Computed values

DFT (r2SCAN) run on a-InGaZnO4 at a low density of 5.53 g/cm³, 10 O atoms (those within 4 Å of the defect) at an O vacancy holding one H (charge -1; as H on metal; the missing O was bonded to 1 In and 2 Ga; nearest metals Ga at 1.6 Å, In at 2.1 Å, Ga at 2.5 Å, Zn at 3.4 Å and In at 3.5 Å) (remark: not checked against measurements; a learned potential made the glass; metals trap two of the electrons, and in HSE06 such forms are almost never as stable as charge +1; includes a lasting rearrangement of the glass; without the cell's charged background, about 0.2 eV higher per unit of positive charge) finished: initial-state ⟨EB(defect) − EB(no defect)⟩ for the O 1s level of the same atoms = -0.29 eV
r2SCAN+rVV10 run on Pb-doped m-HfO2 (P21/c), 3.12 cat% Pb, with 1.56% compensating O vacancies, stress-free, Hf31PbO63 SQS supercell, one configuration (remark: not checked against measurements) finished: calculated bandgap energy (counting any defect levels) = 3.40 eV
DFT (r2SCAN) run on am-In2O3, In atom (bonded to 6 O at 2.05 to 2.34 Å), quenched structure 3, no defects (remark: such values missed their lab check, which had only other elements; a learned potential made the glass) finished: C_Q(¹¹⁵In) = 221 MHz, electric field gradient asymmetry parameter = 0.15
RPBE run on W (space group Im-3m, cubic), (112)[-1-11] shear at a constant hydrostatic pressure of 8 GPa, other stress components relaxed, stress and strain relative to the hydrostatic state finished: true shear stress at a shear strain of 19.2% = 17.8 GPa, true shear stress at a shear strain of 21% = 17.1 GPa
DLPNO-CCSD(T)/CBS//B3LYP-D4 plus ωB97M-V/SMD solvation with no outer waters and a literature proton hydration energy run on acid dissociation equilibrium [In(C2H8N2)(H2O)4]³⁺ ⇌ [In(C2H8N2)(OH)(H2O)3]²⁺ + H⁺ in water, ligand, in any protonation state: ethylenediamine (remark: the same calculation in ωB97M-V/SMD missed its lab check; the method's mean absolute error on like measurements is 4.4 log units) finished: pK_a at 25 °C = 0.4
r2SCAN ΔSCF run on Mo(110)/amorphous Al2O3/Mo(110) stack, O atom (bonded to 2 Al at 1.70 to 1.80 Å and 1 Mo at 2.37 Å; 2.4 Å into the amorphous Al2O3 from the electrode's outer plane) in a stack (remark: atoms' shifts narrowly missed their lab check; one small model of the interface; the stack has a lower, rebuilt form; the shift's zero is unsure by a few tenths of an eV) finished: O 1s binding energy shift relative to the average in amorphous Al2O3 at 3 to 5.5 Å from the metal = -0.81 eV
r2SCAN-D4//ωB97X-D3(BJ) run on gas-phase dissociative ionization e⁻ + Ni(CO)3(PMe3) → Ni(CO)2(PMe3)⁺ + CO + 2 e⁻ (remark: not checked against measurements; the double hybrid and the other functionals disagree) finished: Eth (thermochemical, 0 K) = 8.80 eV
DFT (r2SCAN) run on InN (space group P6_3mc, hexagonal), (10-10) inversion domain boundary with the IDB* structure, n-type, carrier concentration 2×10²⁰ cm⁻³ finished: normal displacement across the fault (positive for expansion) = 0.059 angstrom
DFT (r2SCAN) run on zinc-blende GaAs, boron-vacancy pair (B_Ga–v_Ga), charge state -3 finished: average net Bader charge of 2 gallium atoms at a distance of 4.4 Å from the defect centre = 0.62 e, average net Bader charge of 6 gallium atoms at a distance of 5.2 Å from the defect centre = 0.63 e
DFT (r2SCAN) run on amorphous mixed oxide of indium, gallium and zinc in the atomic proportions 3:1:1, O atom (bonded to 4 In; 2.75 Å from the defect) at an O vacancy holding one H (charge +1; as H on metal; the missing O was bonded to 1 In and 3 Zn; nearest metals Zn at 2.0 Å, Zn at 2.1 Å, Zn at 2.4 Å, In at 2.5 Å and In at 3.0 Å) (remark: not checked against measurements; a learned potential made the glass; without the cell's charged background, about 0.2 eV higher per unit of positive charge; with the core hole its sign may differ) finished: initial-state contribution to the O 1s binding energy shift from the average over O atoms in the defect-free film = -0.12 eV, change in the atom's initial-state O 1s binding energy on introducing the defect = -0.13 eV
r2SCAN+rVV10 run on Br adsorbed on clean Mo(110), coverage 10.7 nm⁻², reaction 1/2 Br2(g) → Br(surface), periodic surface cell, 0.84 nm² in area (remark: this method missed its lab check) finished: mean energy of reaction for building up this coverage from zero = -2.21 eV, ΔEr averaged over the coverage interval starting at 7.2 nm⁻² and ending at this coverage = -0.89 eV
rev-vdW-DF2//r2SCAN+rVV10 run on AlN(0001), with three F for every four top Al atoms, reaction AlCl* + F* + HCl(g) → AlCl2* + HF(g) at a top Al atom (originally bonded to 3 N and 3 F), periodic surface cell, 1.33 nm² in area (remark: not checked against measurements; the polar slab has an unscreened field) finished: ΔE_rxn for the ligand-uptake step = -0.03 eV
r2SCAN+rVV10 run on Pca2_1 Hf0.5Zr0.5O2 (011) slab in vacuum (8 cation layers), spontaneous polarization along c, Hf/Zr/Hf/Zr plane sequence, 2 OH⁻/37 Å² added to the + face, 2 H⁺/37 Å² to the − face (remark: not checked against measurements) finished: average metal–oxygen bond distance for O bonded to 3 cations at the positively poled surface = 2.12 angstrom, mean Bader charge qB of μ_3-O at the surface on the positive side of the polarization = -1.30 e, mean metal–OH distance for OH bonded to 2 metal atoms at the positive polar face = 2.27 angstrom, mean Bader charge on OH bonded to 2 cations at the positive polar face = -0.72 e
transition-state theory on HSE06-D3(BJ)//r2SCAN+rVV10 (no better than guessing on published processes) run on Cu2O(100) with 5.6 bridging OH per nm² (a model of copper's native oxide) versus methylated amorphous SiO2 (a model of SiOCH), with 2.8 Si-CH3 and 1.4 OH per nm², initial uptake of bis(ethylcyclopentadienyl)ruthenium after the inhibitor aniline (100 Pa; a full layer wherever it stays), precursor at 10 Pa (remark: r2SCAN+rVV10 missed its lab check on sticking probabilities; first steps on ideal surfaces, not a film's selectivity; one patch of a glass that a learned potential made; the limits are for a further step that takes 1 s or no time; the slab may have a lower form; this approach missed its lab check on selectivity; uptake on SiOCH is rough; uptake on oxidised Cu is rough) finished: lower end of the estimated range of log10 of the oxidised Cu versus SiOCH uptake-rate ratio at 150 °C = -22.0, upper end of the estimated range of log10 of the oxidized Cu to SiOCH uptake rate ratio at 150 °C = -18.7
r2SCAN+rVV10 run on Si(100)-(2×1) with H-Si-Si-H surface dimers (one H per dimer atom), reaction Si-H* + hexyne → Si-(hexyne·H)* (hexyne = 3-hexyne), 1.18 nm² of surface per supercell (remark: this method missed its lab check on barriers; a higher saddle may lie on the way; an unconfirmed saddle) finished: ETS − EIS, with the adsorbed state as initial state (IS) = 1.21 eV, ETS relative to the separated reactants = 0.85 eV
r2SCAN+rVV10 on rescaled rev-vdW-DF2 geometries run on Sn in place of one Al atom in the top plane of the Al/Ir-terminated IrAl(110) surface (remark: the same calculation in rev-vdW-DF2 missed its lab check on pure metals) finished: energy to substitute tin for aluminum, with solid α-tin and solid aluminum as reservoirs = 0.22 eV, impurity segregation energy, E(this site) − E(same site type 4.4 Å deep) = -2.82 eV